DFT results

DFT (PBEsol) run on AgBi2S3Cl (space group P21/m), (010) surface, 9.9 Å film finished: ionization potential = 5.23 eV
DFT (r2SCAN) run on tetragonal WFe2Ni(100) slab (space group I-4m2), 5.4 Å thick film finished: surface energy = 2.92 J/m²